DFT results

Q: What does r²SCAN give for Sm-doped polar orthorhombic ZrO2 (Pca2₁) with Sm on 12.5% of cation sites and charge-compensating vacancies on 3.12% of O sites (zero pressure, one Zr28Sm4O62 SQS) (remark: not checked against measurements; a more distorted form of the stress-free polar phase is lower)?
A: The ⟨ε∞⟩ is 4.86.

Q: What does transition-state theory on ωB97M-V//PBE0-D3(BJ) give for the gas-phase reaction MoF4 + NH3 → MoF3(NH2) + HF (remark: not checked against measurements; the saddle lies below the separated products; the barrier from the reactants' complex may be much higher)?
A: The log10 k_eff (s⁻¹) per molecule at 100 Pa co-reactant pressure and 200 °C is 0.7, the log10 k_eff (s⁻¹) per molecule at 100 Pa co-reactant pressure and 300 °C is 1.2 and the log10 k_eff (s⁻¹) per molecule at 100 Pa co-reactant pressure and 400 °C is 1.5.

Task: estimate the RPBE on rescaled r2SCAN geometries result for an unsupported Ø 0.79 nm nanowire with [100] axial orientation, made of NiAl (nickel monoaluminide) in Pm-3m (Al6Ni6 per period, 12 atoms in total) (remark: functionals differ widely on its moments; its moments gain little, and may vanish with more k-points).
Answer: Fermi-level DOS per atom 0.676 states/(eV atom)

Task: estimate the ωB97M-V//ωB97X-D3(BJ) result for the gas-phase dissociative electron attachment e⁻ + Si(tBu)Cl2 → SiCl2⁻ + tBu (remark: not checked against measurements).
Answer: minimum energy thermochemically required for the reaction at 0 K 0.47 eV

Q: What does transition-state theory on r2SCAN+rVV10 give for the etch step (*O)2(*SiF)SiF + HF(g) → (*O)(*SiF)SiF2 + *OH (HF breaking the Si-O back bond; O inserted in two of its back bonds) on Si(100)(2×1) with two F atoms per dimer (one on each Si) (cell area 1.18 nm²) (remark: this method missed its lab check on barriers)?
A: The base-10 logarithm of the reaction rate in s⁻¹ per unoccupied site, starting from the gaseous reactant at 1 Torr and 25 °C is -4.8, the base-10 logarithm of the reaction rate in s⁻¹ per unoccupied site, starting from the gaseous reactant at 1 Torr and 250 °C is -1.7, the base-10 logarithm of the reaction rate in s⁻¹ per unoccupied site, starting from the gaseous reactant at 1 Torr and 600 °C is 0.0, the log10(k/s⁻¹) for barrier crossing from the adsorbed state at 25 °C is -0.8, the log10(k/s⁻¹) for barrier crossing from the adsorbed state at 250 °C is 4.7 and the log10(k/s⁻¹) for barrier crossing from the adsorbed state at 600 °C is 7.6.

Q: What does scalar-relativistic PBE0 give for the isolated neutral Sb–Xe diatomic system (lowest-energy state found, with respect to the isolated atoms) (remark: not checked against measurements)?
A: The two-body interaction energy at 3.75 Å separation is 0.061 eV and the two-body interaction energy at 4 Å separation is 0.021 eV.

Task: estimate the r²SCAN result for the Mg–H complex (Mg(Al)–H(i)) in sapphire (aluminium oxide) (charge 0, C1 symmetry, atom: the defect's H, with 1 O and 1 Mg as neighbours).
Answer: ωE (stiffest axis, all other atoms clamped) 2994 1/cm, single-atom vibrational frequency along the axis of intermediate stiffness with all other atoms frozen 1338 1/cm and ν̃_E (softest axis, all other atoms fixed) 971 1/cm

Task: estimate the rev-vdW-DF2//PBE0-D3(BJ) result for the gas-phase reaction CH3CHO → CH3CO + H (remark: not checked against measurements).
Answer: heat of reaction, ΔH, at 298 K 366.6 kJ/mol

Q: What does r2SCAN+rVV10 give for wurtzite GaN with Lu on 8.33% of the cation sites ((0001) film at +2% biaxial strain, one quasi-random Ga44Lu4N48 cell)?
A: The Bader charge of Ga (average) is 1.65 e, the Bader charge of Lu (average) is 1.97 e and the Bader charge of N (average) is -1.68 e.

Task: estimate the ωB97M-V//ωB97X-D3(BJ) result for the gas-phase dissociative ionization e⁻ + CF2BrI → CFBrI⁺ + F + 2 e⁻.
Answer: minimum energy thermochemically required for the reaction at 0 K 12.62 eV

Q: What does GGA-PBEsol give for a single molybdenum adatom on Ru(0001) whose surface layer is a quarter W (remark: not checked against measurements; the added element's arrangement is assumed)?
A: The lowest hopping diffusion barrier is 0.931 eV.

Task: estimate the CCSD(T)//ωB97X-D3(BJ) result for the reaction MgHCl(g) + e⁻ → MgH(g) + Cl⁻(g) (remark: not checked against measurements).
Answer: minimum energy thermochemically required for the reaction at 0 K 1.37 eV

Task: estimate the ωB97X-D3(BJ) result for the transition state of the gas-phase oxygen transfer Ru(PhEt) + N2O → RuO(PhEt) + N2 (singlet path; PhEt: ethylbenzene).
Answer: imaginary frequency magnitude 118 1/cm, Ru–N bond length for the shorter additional bond between the two reactants 1.82 angstrom, MBO(Ru–N) for the shorter additional inter-reactant bond 1.23, Ru–N bond length for the longer additional bond between the two reactants 2.74 angstrom, Mayer bond order of the longer additional Ru-N bond between the two reactants 0.19 and q_Hirshfeld (first reactant fragment) 0.55 e

Task: estimate the HSE06-D3(BJ)//r2SCAN+rVV10 result for the reaction O-H* + HfCl4 → O-HfCl3* + HCl (first ligand exchange) on amorphous SiO2 surface bearing 4.1 OH groups per nm² (1.45 nm² supercell) (remark: not checked against measurements; one patch of a glass that a learned potential made; the reference surface relaxed to a lower form).
Answer: precursor-state adsorption energy before reaction (negative = bound) -1.34 eV, ΔE_rxn from the separated reactants to the separated products -0.58 eV, energy of reaction from isolated reactants to adsorbed products, before any product desorbs -0.91 eV and energy needed to release the adsorbed product into the gas phase 0.33 eV

Q: What does r²SCAN give for an O atom (bonded to 1 Ga and 3 Zn; 2.60 Å from the defect) at an O vacancy (charge +2; the missing O was bonded to 1 Ga and 3 Zn; nearest metals Ga at 2.1 Å, Zn at 2.2 Å, Zn at 2.4 Å, Zn at 3.1 Å and Zn at 3.1 Å) in amorphous gallium zinc oxide with an atomic Ga:Zn ratio of 1:2 (remark: such values missed their lab check; a learned potential made the glass)?
A: The ¹⁷O quadrupolar coupling constant C_Q is -3.22 MHz and the EFG tensor asymmetry is 0.29.

Q: What does transition-state theory on rev-vdW-DF2//r2SCAN+rVV10 give for the reaction N-H* + Ta(NMe2)5 → N-Ta(NMe2)4* + HNMe2 (first ligand exchange) on β-Si3N4(0001) with 6.0 surface NH2 and 6.0 surface NH species per square nanometre (1.50 nm² supercell) (remark: r2SCAN+rVV10 missed its lab check on barriers)?
A: The log10(k/s⁻¹) from the adsorbed state at 100 °C is -8.2, the log10(k/s⁻¹) from the adsorbed state at 200 °C is -3.8, the log10(k/s⁻¹) from the adsorbed state at 300 °C is -1.0 and the log10(k/s⁻¹) from the adsorbed state at 400 °C is 1.0.

Task: estimate the r2SCAN+rVV10//rev-vdW-DF2 result for the surface reaction Al(CH3)3Cl_ads → Al(CH3)3_ads + Cl_ads on single-crystal W(110) (remark: this method puts whole depositions too far uphill; a bond is so stretched that an adsorbate may be little more than its pieces).
Answer: ΔEr (each adsorbed species calculated separately) -0.01 eV

Task: estimate the transition-state theory on optB88-vdW//r2SCAN+rVV10 (no better than guessing on published processes) result for the initial uptake of bis(ethylcyclopentadienyl)ruthenium with no inhibitor on clean Mo(110) vs. methylated amorphous SiO2 as a proxy for SiOCH, with Si-CH3 and OH densities of 2.8 and 1.4 nm⁻² (precursor pressure of 10 Pa) (remark: r2SCAN+rVV10 missed its lab check on sticking probabilities; first steps on ideal surfaces, not a film's selectivity; one patch of a glass that a learned potential made; the limits are for a further step that takes 1 s or no time; the slab may have a lower form; this approach missed its lab check on selectivity; uptake on Mo(110) may be too high; uptake on SiOCH may be too high).
Answer: lower limit of log10 r_uptake(Mo(110)) − log10 r_uptake(SiOCH) at 150 °C 14.4 and maximum log10 ratio of uptake rates, Mo(110) over SiOCH, at 150 °C (upper bound) 18.1

Task: estimate the r2SCAN+rVV10 result for tetrakis(dimethylamido)hafnium adsorbed on a full inhibitor layer of butanethiol (bound by BuSH + OH* → C4H9S* + H2O; 5.2 per nm²) on a-InGaZnO4 with an OH site density of 6.9 sites/nm² (surface cell area 1.16 nm²) (remark: one patch of a glass that a learned potential made; the slab has a lower form).
Answer: shortest distance from the molecule's Hf to an inhibitor's H 3.23 angstrom, height of the precursor Hf atom above the topmost heavy atom of the undisturbed layer 2.1 angstrom and Bader charge of the adsorbate 0.02 e

Q: What does DD-RSH-CAM give for a W atom occupying a Zr lattice site (W(Zr)) in HfZrO4 (hafnium zirconate) in Cmmm (remark: this charge state isn't settled)?
A: The shortest W–O separation, defect charge +2 is 1.90 angstrom, the W dopant offset from the lattice site at q = +2 is 0.01 angstrom, the shortest W–O separation, defect charge +1 is 1.93 angstrom, the W dopant offset from the lattice site at q = +1 is 0.00 angstrom, the shortest W–O separation, defect charge 0 is 2.02 angstrom and the W dopant offset from the lattice site at q = 0 is 0.00 angstrom.

Task: estimate the r2SCAN+rVV10//rev-vdW-DF2 result for the reaction cyclo[CCHCHCHCHCH]* → cyclo[CCCHCHCHCH]* + H* on Rh(111) (remark: the same calculation in rev-vdW-DF2 missed its lab check; the slab's lower magnetic state isn't used).
Answer: activation barrier relative to the adsorbed reactant 1.14 eV

Q: What does r²SCAN give for an unsupported Ø 0.64 nm nanowire with [001] axial orientation, made of Ni2Si (dinickel silicide) in Pnma (Ni14Si7 per period, 21 atoms in total)?
A: The bond deficit of the ideal cut normalised to the bulk bond count (r_cut = 2.78 Å) is 36 % and the fraction of undercoordinated atoms in the ideal bulk-cut structure is 86 %.

Task: estimate the r²SCAN result for substitutional silicon on the hafnium site in a monoclinic HfO2(010) capacitor with two Mo(110) electrodes and 5.6 extra oxygen atoms per square nanometer (N = 9.4×10¹³ cm⁻², m-HfO2 site coordinated to 7 O, 3.1 Å from the electrode's outermost plane at interface 1) (remark: one site in one model; includes another atom's leaving its site; not checked against measurements).
Answer: defect formation energy at the Fermi level of the electrode, relative to Si and hcp Hf 3.67 eV

Q: What does r²SCAN give for SrAg5 in P6/mmm (remark: not checked against measurements)?
A: The open-sheet share of the Fermi surface area is 56 %, the fraction of the total Fermi surface area in closed electron pockets is 33 % and the relative Fermi surface area of closed hole-like pockets is 11 %.